{"formula": "AlN", "sg": "P63mc", "case": "ordered alloy with Sc on 1 of 4 Al sites, wurtzite structure, neutral Al3ScN4 cell of symmetry P3m1, Sc fills whole (0001) planes, in tension along [0001], other stresses relaxed", "xc": "r2SCAN", "transverse strain ε_[2-1-10] under an applied tensile strain of 1% [%]": -0.3, "transverse strain ε_[2-1-10] under an applied tensile strain of 2.5% [%]": -0.6, "transverse strain ε_[2-1-10] under an applied tensile strain of 5% [%]": -1.1, "transverse strain ε_[2-1-10] under an applied tensile strain of 7.5% [%]": -1.4, "transverse strain ε_[2-1-10] under an applied tensile strain of 10% [%]": -1.7, "transverse strain ε_[2-1-10] under an applied tensile strain of 12.5% [%]": -1.9}
{"formula": "β-gallium oxide", "case": "Zr–vacancy pair moving on the Ga sublattice, path: the lowest for long-range travel along one line, charge -2", "xc": "PBEsol", "remark": "depends on the cell's size; a rival form or path lies close; not checked against measurements", "ΔV_m (> 0 if the migration barrier rises under compression) [Å^3]": 0.7, "slope of migration energy vs. tensile biaxial strain in the (001) plane [meV/%]": 134, "strain derivative of the migration barrier for uniaxial stress along [100] (tensile strain positive) [meV/%]": 96}
{"formula": "amorphous In-Ga-Zn-O (In:Ga:Zn = 1:3:6)", "case": "O atom (bonded to 4 Zn; 2.88 Å from the defect) at an O vacancy holding two H (charge 0; as two H on metals; the missing O was bonded to 1 In, 1 Ga and 2 Zn; nearest metals Ga at 1.8 Å, Zn at 1.8 Å, Zn at 2.5 Å, In at 2.9 Å and Zn at 3.5 Å)", "xc": "r2SCAN", "remark": "not checked against measurements; a learned potential made the glass; includes a lasting rearrangement of the glass; with the core hole its sign may differ", "O 1s binding energy shift without final-state effects, relative to the O average in the defect-free film [eV]": 0.48, "initial-state O 1s core-level shift (CLS) from the same atom's binding energy in the pristine structure [eV]": 0.31}
{"formula": "AlCl2F(ads) → AlCl2(ads) + F(ads) on Al-terminated Al3Ti(110)", "xc": "r²SCAN+rVV10//rev-vdW-DF2", "remark": "this method puts whole depositions too far uphill", "energy of reaction with all species adsorbed separately [eV]": 0.50}
{"formula": "TiO2 in its rutile form", "case": "pseudomorphic (110) layer, biaxial strain ε_∥ = +0.5%, Imma", "xc": "DD-PBE0 on r²SCAN+rVV10 geometries", "remark": "not checked against measurements; its symmetry isn't settled", "calculated band gap E_g [eV]": 3.01}
{"formula": "clean (0001) surface of ruthenium", "case": "reaction [C2H2N3]H* + HfCp(NMe2)3 → [C2H2N3]Hf(C5H5)(NMe2)2* + HNMe2 (HfCp(NMe2)3 = (cyclopentadienyl)tris(dimethylamido)hafnium) at a full inhibitor layer of 1,2,4-triazole (bound by triazole → C2H3N3*; 3.8 per nm²), slab cell with a surface area of 1.57 nm²", "xc": "r²SCAN+rVV10", "smaller reactive H-N separation at the transition state [Å]": 1.19, "reacting H-N distance at the transition state (longer of two) [Å]": 1.42, "smaller reactive Hf-N separation at the transition state [Å]": 2.17, "reacting Hf-N distance at the transition state (longer of two) [Å]": 2.42}
{"formula": "clean (110) surface of tungsten", "case": "reaction [S]* + HfCpCl3 → Cl* + [S]Hf(C5H5)Cl2* (HfCpCl3 = trichloro(cyclopentadienyl)hafnium) at a full inhibitor layer of butanethiol (bound by BuSH → C4H9* + S* + ½ H2; 2.7 per nm²), slab cell with a surface area of 1.48 nm²", "xc": "optB88-vdW//r²SCAN+rVV10", "remark": "not checked against measurements; an unconfirmed saddle; the top may be a constrained point on the way into the layer", "ΔE‡ relative to the separated reactants [eV]": -0.30, "ΔE‡ (from the adsorbed state) [eV]": 0.60}
{"formula": "amorphous InGaZnO4 bearing 6.9 OH groups per square nanometer", "case": "F atom (bonded to Ga of the surface; accepting an H bond from O) of reacted NF3 (split into FNO (with O from the slab, with no bond to the surface), F (on Ga and Zn) and F (on Ga)), adsorbate coverage of 0.86 per nm²", "xc": "r²SCAN ΔSCF on r²SCAN+rVV10 geometries", "remark": "its lab check passed, but had no case like this; one small patch, and a learned potential made the glass; the surface is metastable, as it has a lower form; other products may be lower", "binding energy E_b of the fluorine 1s level with respect to the vacuum level of the surface without adsorbates (calibrated to one measured line) [eV]": 689.18}